Computed values

Crystal & Case & Functional & Remark & Result \\
\hline
α-cristobalite SiO₂(101) with a single-silanol density of 4.9 nm⁻² & reaction O-Si(NCO)3* + NH3 → O-Si(NCO)2(NH2)* + HNCO (co-reactant's ligand exchange; following O-H* + Si(NCO)4 → O-Si(NCO)3* + HNCO; the grafted Si is bonded to one O of the surface), computational cell spanning 1.63 nm^2 & transition-state theory on HSE06-D3(BJ)//r2SCAN+rVV10 & r2SCAN+rVV10 missed its lab check on barriers; other bonds change too; the reference surface relaxed to a lower form & log_10 r for barrier crossing from the gas phase (r in s⁻¹ per unoccupied site, p = 1 Torr, T = 100 °C) -4.1; log_10 r for barrier crossing from the gas phase (r in s⁻¹ per unoccupied site, p = 1 Torr, T = 200 °C) -2.9; log_10 r for barrier crossing from the gas phase (r in s⁻¹ per unoccupied site, p = 1 Torr, T = 300 °C) -2.1; log_10 r for barrier crossing from the gas phase (r in s⁻¹ per unoccupied site, p = 1 Torr, T = 400 °C) -1.5; lg(k/s⁻¹) for passage over the barrier from the adsorbed state at 100 °C -0.7; lg(k/s⁻¹) for passage over the barrier from the adsorbed state at 200 °C 2.3 \\
hydrogen-terminated (100) surface of Si₀.₅Ge₀.₅ (2×1 reconstruction, one H per dimer atom) & reaction Si-H* + SiCl4 → Si-SiCl3* + HCl (ligand exchange on a hydrogen-ended surface), 1.22 nm² simulation cell & transition-state theory on ωB97M-V//r2SCAN+rVV10 & not checked against measurements; one random arrangement of the alloy & lg(r/s⁻¹) per free surface site, gas → TS, 1 Torr, 100 °C -21.7; lg(r/s⁻¹) per free surface site, gas → TS, 1 Torr, 200 °C -16.6; lg(r/s⁻¹) per free surface site, gas → TS, 1 Torr, 300 °C -13.3; lg(r/s⁻¹) per free surface site, gas → TS, 1 Torr, 400 °C -10.9; common logarithm of the rate constant in s⁻¹ for the adsorbed reactant to cross the barrier at 100 °C -15.3; common logarithm of the rate constant in s⁻¹ for the adsorbed reactant to cross the barrier at 200 °C -9.4 \\